Calculated properties

With r²SCAN, we obtain for K3Sc3Se2STe3 in Cm, no. 8 (+1.6% [100] uniaxial strain, lateral dimensions fixed) a lowest ω_opt(Γ) (< 0 if imaginary) of 85.16 cm^-1, a mean electronic dielectric constant ε∞ of 6.513 and an orientationally averaged refractive index in the long-wavelength limit of 2.552.
With GGA-PBEsol, we obtain for Ba2GaTaO6 in Fm-3m, no. 225 a lowest ω_opt(Γ) (< 0 if imaginary) of 126.1 cm^-1, a mean electronic dielectric constant ε∞ of 4.890, a mean phonon thermal conductivity κph at a temperature of 300 K of 7.421 W m⁻¹ K⁻¹, an isotopically pure lattice thermal conductivity κ_pure at room temperature, averaged over x, y and z of 7.450 W m⁻¹ K⁻¹, an orientationally averaged refractive index in the long-wavelength limit of 2.211 and an optical anisotropy Δn (ne − no) of 0.000.
Calculations on Cu3Ag in Cmmm with PET-OMat-S (machine-learned potential) yield a lowest ω_opt(Γ) (< 0 if imaginary) of 65.20 cm^-1.
With PET-OMat-S (machine-learned potential), we obtain for Ta5Ru in C2/m, no. 12 (-1.5% [010] uniaxial strain) a lowest ω_opt(Γ) (< 0 if imaginary) of 112.7 cm^-1.
Calculations on FeNi3Al4 in P4/mmm (-1.2% biaxial strain in the (100) plane) with r²SCAN yield a lowest ω_opt(Γ) (< 0 if imaginary) of 129.7 cm^-1.
With GGA-PBEsol, we obtain for MgPtP in P-6m2, no. 187 a lowest ω_opt(Γ) (< 0 if imaginary) of 155.2 cm^-1.
Calculations on TiPd3Si8 in Pm-3m, no. 221 (in the unit cell of NiPd3Si8) with GGA-PBEsol yield a lowest ω_opt(Γ) (< 0 if imaginary) of -125.2 cm^-1.
With HSE06, we obtain for HfPt2 in Cmcm, no. 63 a lowest ω_opt(Γ) (< 0 if imaginary) of 43.79 cm^-1.
With MACE-MPA-0+D3(BJ) (machine-learned potential), we obtain for CO2 (carbon dioxide) in R-3m, no. 166 (pressure: 1.5 GPa) a lowest ω_opt(Γ) (< 0 if imaginary) of 152.9 cm^-1.
Calculations on Ti2WRu in Fm-3m with GGA-PBEsol yield a lowest ω_opt(Γ) (< 0 if imaginary) of 161.0 cm^-1, a λe-ph of 0.417 and a conduction-electron mean free path at room temperature of 7.302 nm.
Calculations on Zr3In2Ga in P4/mmm, no. 123 with GGA-PBEsol yield a lowest ω_opt(Γ) (< 0 if imaginary) of 77.38 cm^-1, an ab-plane electron-phonon resistivity at room temperature of 14.81 μΩ·cm, a 300 K lattice-scattering resistivity along c of 57.60 μΩ·cm, a λe-ph of 0.371 and a conduction-electron mean free path at room temperature of 6.754 nm.
Calculations on AlB2-type hafnium diboride with rev-vdW-DF2 yield a lowest ω_opt(Γ) (< 0 if imaginary) of 437.2 cm^-1.
Calculations on τ-MnAl in P4/mmm (-0.5% uniaxial strain along [100]) with HSE06 (remark: doubtful) yield a lowest ω_opt(Γ) (< 0 if imaginary) of 251.2 cm^-1.
With EAM (force field), we obtain for TiCo2Al2 in I4/mmm, no. 139 (pressure: 2 GPa) a lowest ω_opt(Γ) (< 0 if imaginary) of 111.4 cm^-1.
Calculations on GeSi5 in Imm2 with GGA-PBEsol yield a lowest ω_opt(Γ) (< 0 if imaginary) of 113.6 cm^-1, a mean phonon thermal conductivity κph at a temperature of 300 K of 52.23 W m⁻¹ K⁻¹ and an isotopically pure lattice thermal conductivity κ_pure at room temperature, averaged over x, y and z of 56.87 W m⁻¹ K⁻¹.
Calculations on ordered Hg0.5Zn0.5S in Pna21, no. 33 (-1% (001) biaxial strain) with HSE06 yield a lowest ω_opt(Γ) (< 0 if imaginary) of 33.18 cm^-1.
With PET-OMAD-S (machine-learned potential), we obtain for Ca3AlN3 in P4/mmm a lowest ω_opt(Γ) (< 0 if imaginary) of 157.1 cm^-1.
With GGA-PBEsol, we obtain for Ba2Cd2Au4ZnCu in C222, no. 21 a lowest ω_opt(Γ) (< 0 if imaginary) of 15.93 cm^-1.
With rVV10, we obtain for beta-plumbous oxide in Pbcm, no. 57 (ε_biax = +1% in the (100) plane, all other strains zero) a lowest ω_opt(Γ) (< 0 if imaginary) of 13.16 cm^-1.
With r²SCAN, we obtain for Ba2BiNbO6 in C2/m a lowest ω_opt(Γ) (< 0 if imaginary) of 41.06 cm^-1, a mean electronic dielectric constant ε∞ of 5.468 and an orientationally averaged refractive index in the long-wavelength limit of 2.338.
With HSE06, we obtain for Ti2Ir2BiSb in P-4m2 (on the lattice of Hf2Ir2BiSb) a lowest ω_opt(Γ) (< 0 if imaginary) of 66.68 cm^-1.
Calculations on TaMo4CN4 in P3m1 with GGA-PBEsol yield a lowest ω_opt(Γ) (< 0 if imaginary) of 90.55 cm^-1, an ab-plane electron-phonon resistivity at room temperature of 27.97 μΩ·cm, a 300 K lattice-scattering resistivity along c of 35.14 μΩ·cm, a λe-ph of 0.767 and a conduction-electron mean free path at room temperature of 4.553 nm.
With r²SCAN, we obtain for ordered In0.5Al0.25Ga0.25P0.75As0.25 in Cm, no. 8 (+0.5% (010) biaxial strain) a lowest ω_opt(Γ) (< 0 if imaginary) of 68.23 cm^-1, a mean electronic dielectric constant ε∞ of 9.439 and an orientationally averaged refractive index in the long-wavelength limit of 3.072.
With HSE06, we obtain for AgTi4 in I4/mmm (on the lattice of AgAl4) a lowest ω_opt(Γ) (< 0 if imaginary) of 108.2 cm^-1.